Simulation summary

gaseous CrCp, name: (cyclopentadienyl)chromium by ωB97X-D3(BJ) → centre-to-ligand Cr–C distance 2.349 angstrom